crystal	symmetry	case	method	remark	isotropic hyperfine coupling constant of ¹⁷⁷Hf [MHz]	¹⁷⁷Hf dipolar HFC A_dip (A∥ = A_iso + 2A_dip) [MHz]
HfO2 (hafnium oxide)	Pca2_1	La–C complex (La(Hf)–C(O)), charge 0, spin 1/2, on the O site with 4 Hf at a mean 2.18 Å, about C1 symmetry, nucleus: Hf with 6 O at 1.99 to 2.30 Å and 1 C at 2.17 Å, 2.17 Å from the atom with the most spin	r2SCAN on HSE06 geometries	the electron may be partly the host's own; the isotropic part lacks core polarization	2.43	2.37
HfZrO4	Pc	Al on Hf's site next to interstitial H, polar orthorhombic phase, Hf and Zr in alternate (001) planes, charge +1, spin 1/2, about C1 symmetry, nucleus: Hf with 7 O at 2.08 to 2.22 Å, 2.13 Å from the atom with the most spin	PBEsol on HSE06 geometries	a lower, rearranged state exists; the isotropic part lacks core polarization	-18.7	-0.49
hafnon (hafnium silicate)	-	Si–P complex (Si(Hf)–P(Si)), charge 0, spin 1/2, about C1 symmetry, nucleus: Hf with 8 O at 2.11 to 2.26 Å, 6.21 Å from the atom with the most spin	r2SCAN on HSE06 geometries	the isotropic part lacks core polarization	2.45	0.12
wurtzite aluminum nitride	P6_3mc	Zn–Hf complex (Zn(Al)–Hf(Al)), charge +1, spin 1/2, about Cs symmetry, nucleus: Hf with 5 N at 2.02 to 2.94 Å, part of the defect, 4.98 Å from the atom with the most spin	r2SCAN on HSE06 geometries	the isotropic part lacks core polarization	11.3	1.01